Computed values

At the PBE0-D3(BJ) level, gaseous HfCpMe3 shows a dipole moment of 1.33 D, a HOMO energy of -7.08 eV, a computed HOMO-LUMO gap of 6.47 eV, a zero-point energy of 489.0 kJ/mol, a standard entropy at 298 K of 463 J/(mol K) and a harmonic wavenumber of the strongest infrared band of 825 cm-1.

According to ωB97X-D3(BJ), gaseous Rh(C2H5)ClI(PF3) has a dipole moment of 2.43 D.

At the PBE0-D3(BJ) level, gaseous GaCl3(PMe3) shows a dipole moment of 8.36 D, a HOMO energy of -7.99 eV, a computed HOMO-LUMO gap of 7.28 eV, a zero-point energy of 311.0 kJ/mol, a standard entropy at 298 K of 484 J/(mol K) and a harmonic wavenumber of the strongest infrared band of 404 cm-1.

According to scalar-relativistic r²SCAN, an isolated pair of neutral Ca and In atoms (lowest electronic state found, positive if the In end is positive) has a dipole moment (1.2 Å apart) of -5.30 D, a dipole moment (1.3 Å apart) of -7.59 D, a dipole moment (1.4 Å apart) of -7.73 D, a dipole moment (1.5 Å apart) of -2.18 D, a dipole moment (1.6 Å apart) of -2.17 D and a dipole moment (1.8 Å apart) of -2.07 D.

According to scalar-relativistic r²SCAN, a single gas-phase pair of neutral Li and Ti atoms (lowest state found, positive when the dipole vector (− to +) points toward Ti) has a dipole moment (1.3 Å apart) of 0.93 D, a dipole moment (1.4 Å apart) of 0.32 D, a dipole moment (1.5 Å apart) of -0.31 D, a dipole moment (1.6 Å apart) of -0.88 D, a dipole moment (1.8 Å apart) of -1.70 D and a dipole moment (2 Å apart) of -2.04 D.

At the ωB97X-D3(BJ) level, gaseous In(SiH3)(CH3)2 shows a dipole moment of 1.06 D.

According to ωB97M-V without VV10//ωB97X-D3(BJ), gaseous TeCl(NHMe) (name: chloro(methylamido)tellurium) has a dipole moment of 2.18 D.

According to scalar-relativistic r²SCAN, a single gas-phase pair of neutral Si and Os atoms (lowest state found, positive when the dipole vector (− to +) points toward Os) has a dipole moment (0.6 Å apart) of 0.75 D, a dipole moment (0.7 Å apart) of 0.61 D, a dipole moment (0.8 Å apart) of 0.89 D, a dipole moment (0.9 Å apart) of 1.03 D, a dipole moment (1 Å apart) of 2.03 D and a dipole moment (1.1 Å apart) of 2.53 D.

At the PBE0-D3(BJ) level, gaseous [BMe2(OMe)]2 shows a dipole moment of 0.00 D, a HOMO energy of -7.14 eV, a computed HOMO-LUMO gap of 6.89 eV, a zero-point energy of 642.7 kJ/mol, a standard entropy at 298 K of 465 J/(mol K) and a harmonic wavenumber of the strongest infrared band of 1035 cm-1.

At the scalar-relativistic r²SCAN level, an isolated pair of neutral W and Ir atoms (lowest electronic state found, positive if the Ir end is positive) shows a dipole moment (1.6 Å apart) of -0.96 D, a dipole moment (1.8 Å apart) of -1.45 D and a dipole moment (2 Å apart) of -2.05 D.

At the ωB97X-D3(BJ) level, gaseous RuH(CH2CHCHCH2)(SiHCl2)(CO)2 (remark: a species has a lower, rearranged form) shows a dipole moment of 5.46 D.

According to ωB97M-V without VV10//ωB97X-D3(BJ), gaseous GaEt3 (name: triethylgallium (TEGa)) has a dipole moment of 0.01 D.